electron-impact fragmentation of CF<sub>3</sub>SF<sub>5</sub> gas into the anion SF<sub>5</sub>⁻ and the cation CF<sub>3</sub>⁺, parent molecule: trifluoromethylsulfur pentafluoride by PBE0-D3(BJ)//ωB97X-D3(BJ) (remark: not checked against measurements) => thermodynamic threshold energy at 0 K 7.74 eV